Rh3Bi2Te in Cmcm, orthorhombic was studied in DFT (r2SCAN), where its volume equals 20.7 Å³ per atom.
YCuO2 in I41/amd was studied in r2SCAN+U, where its volume equals 14.6 Å³ per atom.
Within hybrid DFT (HSE06), CrSnAsO6 in P42nm is found to have a volume of 10.2 Å³ per atom.
PbCu2O4 in I41/a, tetragonal was studied in DFT (r2SCAN), where its volume equals 11.9 Å³ per atom.
Within r2SCAN+rVV10, ordered HgAl2Ge0.5Si0.5As4 in Pm, monoclinic is found to have a volume of 23.4 Å³ per atom.
Within r2SCAN+rVV10, AgCdAlTe3 in Cm, monoclinic is found to have a volume of 31.7 Å³ per atom.
Ca4Ni11FeO16 in R-3m, rhombohedral was studied in r2SCAN+U, where its volume equals 10.2 Å³ per atom.
RuRhAs2 in Pmc21 was studied in hybrid DFT (HSE06), where its volume equals 15.1 Å³ per atom.